Computed values

formula, space group, case, functional, result
monoclinic Ag1 Ga1 Mg1 Se3, No. 8, "I_Se defect (next to 1 Ag, 2 Ga and 1 Mg), I doping level: 5.56%", DFT (r2SCAN), theoretical width of the largest electronic gap close to E_F 0.702 eV; theoretical energy of the lowest unoccupied state relative to the highest occupied state 0.000 eV
orthorhombic Cu1 Ni1 S3 Sb1(0 1 0) surface, No. 19, film thickness 3.7 Å, DFT (LDA), ionization potential 5.26 eV